We ran DFT-PBEsol on a neutral zinc self-interstitial in CdHg4ZnS6 (space group Cm, No. 8) (36-atom cell, from the pure elements) and found that its formation energy is 1.6 eV. We ran optB86b-vdW on a neutral iridium vacancy in Ca2Ir3Si (space group R-3m, No. 166) (24-atom cell) and found that its D(E) averaged from about 0.4 eV below to about 0.4 eV above E_F is 0.574 states/eV per atom. We ran DFT-PBEsol on an Ag2PO4(001) slab (space group Fddd, No. 70) (5.9 Å film) and found that its average nearest-neighbor distance is 1.714 Å, its z_max − z_min of the slab's atomic positions is 5.274 Å and its shortest interatomic distance is 1.535 Å. We ran PET-OMat-S+D3(BJ) (machine-learned potential) on Na substituting for In in zinc-blende InAs (space group F-43m) (1 in 16) and found that its energy of substitution is 1.5 eV. We ran AM05 on a neutral phosphorus vacancy (site 4 of 4) in In4P2AsSb (space group Pm, No. 6) (32-atom cell) (remark: doubtful) and found that its total spin magnetic moment of the cell is 0.456 Bohr magnetons and its maximum site-projected spin moment is 0.095 Bohr magnetons. When SrAgO2 (space group C2/m, No. 12) is calculated with TASK (remark: doubtful), the computed width of the largest electronic gap close to E_F is 1.272 eV. We ran HISS on a (100) film of BaMgAsF (about 11 Å thick (on the ordered crystal's own axes), with P for the outermost As) and found that its computed lowest direct bandgap is 2.246 eV. We ran PET-OMAD-S (machine-learned potential) on Ba2Sr4N3H3 (space group C2/m, No. 12) and found that its S-wave velocity of the polycrystalline material is 2.022 km/s and its elastic Debye temperature θ_D is 245.7 K. We ran DFT-HSE06 on a neutral titanium vacancy (site 2 of 3) in HfNbTi3C5 (space group I4mm, No. 107) (50-atom cell) and found that its D(E) averaged from about 0.4 eV below to about 0.4 eV above E_F is 0.177 states/eV per atom. When a CaPtAs(110) slab (space group Pmc2_1, No. 26) (3.9 Å film) is calculated with DFT-PBEsol, the E_vac − E_VBM is 2.8 eV. We ran DFT-r2SCAN on Ba2AuS2Br (space group R-3m, No. 166) and found that its computed E_g is 2.8 eV. When NbFeNiGa (space group I-4m2) is calculated with r2SCAN+rVV10, the mean atomic volume is 13 Å³ per atom.